First-principles data

crystal	symmetry	theory	elastic constant C33 [GPa]	elastic constant C44 [GPa]	ν_VRH	polycrystalline longitudinal sound velocity [km s⁻¹]	vt (polycrystal) [km s⁻¹]	elastic Debye temperature θD [K]
LaOH	R-3m	DFT (PBEsol)	139.3	39.70	0.283	5.234	2.877	385.1